Calculated properties

Calculations on rhombohedral Sn₂Si₃C₄Ge [R3m] (-0.5% biaxial strain in the (0001) plane) with DFT (LDA) yield a near-Fermi-level density of states (DOS, window half-width ≈ 0.2 eV) of 0.101 states/eV per atom, an energy relative to the unstrained structure of 0.783 meV atom⁻¹ and a mean biaxial stress (tension positive) of -1.764 GPa.